Simulation summary

Task: estimate the r2SCAN+rVV10 result for a neutral Hᵢ center in hexagonal AgCuO₂ (P6₃/mmc) (32-atom cell) (remark: doubtful: the run may have ended in a false, metastable or unconverged electronic or spin state).
Answer: density of states within about 0.4 eV of the Fermi level 0.210 states/eV per atom, spin polarisation near the Fermi level -11.53 % and net spin moment of the cell 13.83 μB

Task: estimate the vdW-DF2 result for a neutral V_{Zn} center (next to 1 Hf, 1 Ni and 12 Zn) in triclinic HfNiZn₁₁ (P1̄) (26-atom cell).
Answer: density of states within about 0.4 eV of the Fermi level 0.369 states/eV per atom